Simulation summary

r2SCAN+rVV10 run on rhombohedral HgHfF6 (R-3, no. 148) finished: shear modulus = 11 GPa, Young's modulus = 28 GPa
r²SCAN run on tetragonal ScCu2Si2 (I4/mmm, no. 139) finished: shear modulus = 75 GPa, Young's modulus = 189 GPa
r2SCAN+U run on tetragonal Mn3HF5 (I41md, no. 109) finished: shear modulus = 28 GPa, Young's modulus = 76 GPa
r²SCAN run on tetragonal TaW3Si8 (P4/mmm, no. 123) finished: shear modulus = 181.2 GPa, Young's modulus = 428 GPa
r²SCAN run on cubic ZrTiHgZn (F-43m, no. 216) finished: shear modulus = 39 GPa, Young's modulus = 105 GPa
r²SCAN run on tetragonal ZrRe2Si6 (I4/mmm, no. 139) finished: shear modulus = 114 GPa, Young's modulus = 287 GPa
PBE run on hexagonal Zr2Pt3Ga2 (P63/mmc, no. 194) finished: shear modulus = 54.6 GPa, Young's modulus = 147 GPa
PBE run on orthorhombic TaNiB (Cmcm, no. 63) finished: shear modulus = 153.7 GPa, Young's modulus = 384 GPa
r²SCAN run on orthorhombic Ni4GaGe (Pmc21, no. 26) finished: shear modulus = 69.6 GPa, Young's modulus = 186 GPa
r2SCAN+rVV10 run on orthorhombic neodymium tantalate (NdTaO4) (Cmc21, no. 36) finished: shear modulus = 70 GPa, Young's modulus = 181 GPa
r²SCAN run on cubic MgPtCuIn (F-43m, no. 216) finished: shear modulus = 32 GPa, Young's modulus = 87 GPa
r²SCAN run on WMo3B2 (Fmm2) finished: shear modulus = 165.1 GPa, Young's modulus = 421 GPa
r²SCAN run on hexagonal TiNiGa (P-62m, no. 189) finished: shear modulus = 51.2 GPa, Young's modulus = 139 GPa
PBE run on D019 Ti3Ga finished: shear modulus = 56 GPa, Young's modulus = 144 GPa
r2SCAN+rVV10 run on tetragonal Eu2GaO4 (I4/mmm, no. 139) finished: shear modulus = 87 GPa, Young's modulus = 224 GPa
r²SCAN run on CsCl-type OsAl finished: shear modulus = 133 GPa, Young's modulus = 340 GPa